| compound | case | functional | rise of the OH (at 73.22 fs) [Å] |
|---|---|---|---|
| rearranged form of bare monoclinic HfO2(001), then modified (added HCl: 0.9 per nm²) | recoil ejection of OH from the surface, single trajectory, recoil energy 7.646 eV, whole OH group kicked along the outward surface normal, 2 O–Hf bonds to the surface, group's O atom 0.94 Å below the topmost atom, 1.06 nm² cell, 0 K | r2SCAN molecular dynamics | 3.50 |